Simulation summary

compound  space group  case  functional  result
Rb2CrCl4  I4/mmm  (100) surface, 9.9 Å film  r2SCAN  surface energy σ 0.2 J m-2
W2Al  P-3m1  -  HSE06  N(E) within ~0.2 eV of EF 0.396 states/eV per atom; Fermi-surface average of vF 7.014 10⁵ m/s
monoclinic ordered Mg0.5Cd0.5Se0.25Te0.75  Pm  -  DD-PBE0  calculated band gap 2.2 eV
tetragonal CuO (cupric oxide)  I4/m  -  PBEsol+DMFT  maximum long-time d-shell magnetic moment in the paramagnetic phase 0.850 μ_B; max. instantaneous d moment 0.941 μ_B